Formula; Symmetry; Theory; Modulus of rigidity (G) [GPa]; Elastic modulus (E) [GPa]; Transverse contraction ratio; ρ [g cm⁻³]; Incompressibility K [GPa]; Elastic anisotropy (universal index)
Dy2Zn(SO4)2(TeO3)2; P-1; r²SCAN; 32.1; 80.0; 0.25; 5.45; 49.2; 1.2
hollandite KIr4O8; C2/m; r²SCAN; 37.5; 104; 0.38; 9.56; 119; 14
LaPd3Si2; C2/m; r²SCAN; 51.7; 137; 0.33; 8.05; 133; 0.36
CaBi4O9; P2/c; r²SCAN; 42.3; 108; 0.28; 8.23; 78.1; 0.80
C12H14N4NiO6; P-1; r²SCAN+rVV10; 9.5; 24.5; 0.28; 1.82; 14.6; 5.3
Nb6VIn; Pm-3; r²SCAN; 66.9; 177; 0.32; 8.35; 166; 0.17
Ti5Si3N; P63/mcm; r²SCAN; 130; 312; 0.20; 4.59; 171; 0.01
SrNi2GeP; I4mm; r²SCAN; 45.0; 110; 0.22; 6.05; 56.1; 1.9
Sc2Mg3Ni2; Cmmm; r²SCAN; 27.9; 72.3; 0.30; 3.48; 58.8; 3.8
NaSr3PdO6; R-3c; r²SCAN; 54.0; 138; 0.28; 5.29; 103; 0.05
NiRh4Ge2; R-3m; r²SCAN; 86.3; 227; 0.32; 10.3; 208; 0.04
CaIn2Ga; P4/mmm; r²SCAN; 28.3; 70.1; 0.24; 5.93; 44.5; 0.09